{"compound": "rhombohedral K3Na3ScBr8", "space_group": "R-3m", "method": "r2SCAN+rVV10", "effective density of states in the valence band at 300 K [cm^-3]": 8.5e+20}
{"compound": "K2TiBr2Cl4", "space_group": "I4/mmm", "method": "r2SCAN+rVV10", "ab-plane effective electron mass [m₀]": 3.9, "m_e* along c [m₀]": 1.7}